Calculated properties

## AlN (aluminium nitride), +1.5% uniaxial strain along [11-20]
DFT-PBEsol results
static permittivity: 8.7
experimental value: unstrained AlN (wurtzite, P63mc): static permittivity = 9.14 (average)

## HfSiO4 (hafnium(IV) silicate) (Cmmm)
DFT-PBEsol results
static permittivity: 21.8
experimental value: HfSiO4 (amorphous): static permittivity = 11

## CsKCl2 (R-3m)
DFT-PBEsol results
static permittivity: 5.7

## Cu2CN2 (I4/mmm)
DFT-PBEsol results
remark: doubtful
static permittivity: 16.5

## In2NbSbO8 (Cm)
DFT-PBEsol results
static permittivity: 30.5

## K3ClI2 (P-3m1), +1.2% biaxial strain in the (11-20) plane
DFT-r2SCAN results
static permittivity: 5.3

## 4H-SiC (P63mc), +1% biaxial strain in the (10-10) plane
DFT-PBEsol results
static permittivity: 10.7
experimental value: unstrained SiC (4H, P63mc): static permittivity = 9.76

## NaAgCl2 (P4/mmm), +0.8% biaxial strain in the (110) plane
DFT-PBEsol results
static permittivity: 10.1

## BaReH9 (barium rhenium hydride) (P63/mmc)
DFT-PBE results
static permittivity: 12.3

## rutile-type zirconium(IV) oxide
DFT-PBEsol results
static permittivity: 35.5
experimental value: ZrO2 (phase not stated): static permittivity = 25 (approximate value)

## BaBe3O4 (P-62c)
DFT-PBE results
static permittivity: 8.5

## LiCa3MgB3N6 (R-3m), +3.6% biaxial strain in the (0001) plane
DFT-PBEsol results
static permittivity: 24.5

## CdZnSe2 (P3m1)
DFT-PBEsol results
remark: doubtful
static permittivity: 11.4

## t-hafnium(IV) oxide
DFT-PBEsol results
remark: doubtful
static permittivity: 61.4
experimental value: HfO2 (phase not stated): static permittivity = 25 (gate dielectric)

## zinc aluminate spinel, +3% biaxial strain in the (001) plane
DFT-PBE results
static permittivity: 10.2
experimental value: unstrained ZnAl2O4 (spinel, Fd-3m): static permittivity = 8.5 (ceramic, at microwave frequency)

## YScAlN3 (P3m1), on the lattice of YScGaN3
DFT-PBE results
static permittivity: 53.0

## AlGaPAs (Pmc21), at 1.5 GPa
DFT-PBEsol results
remark: doubtful
static permittivity: 12.1

## CdI2-type MgBr2 (P-3m1), -0.5% biaxial strain in the (0001) plane
PBE+D3(BJ) results
static permittivity: 6.2

## MgZnO2 (P3m1), -3% biaxial strain in the (10-10) plane, other dimensions held
DFT-r2SCAN results
static permittivity: 12.6

## hexagonal mercury monoxide, +1.5% uniaxial strain along [1-100], other dimensions held
r2SCAN+D3(BJ)-ATM results
static permittivity: 9.9
experimental value: unstrained HgO (Pnma): static permittivity = 12.6 (298 K, red form, at 100 kHz)

## MgInAlO4 (R3m)
DFT-PBE results
static permittivity: 9.2

## 1T-stannic selenide
PBE+D3(BJ) results
remark: doubtful
static permittivity: 22.1
experimental value: static permittivity = 10 (along c, infrared reflectivity)

## Ba2SnTiO6 (P4mm)
DFT-PBE results
static permittivity: 30.2

## Mg3SeTe2 (P3m1), -1% biaxial strain in the (0001) plane
DFT-PBEsol results
static permittivity: 7.8